First-principles data

Compound  Space group  Functional  Remark  Enthalpy of formation [eV/atom]
Ga₆Al₂As₇Sb  Cm  MS2  doubtful: it includes the strain energy of another functional's geometry  -0.35
Ni₂BiSbAsP  P2₁  HSE06  doubtful: it includes the strain energy of another functional's geometry  -0.18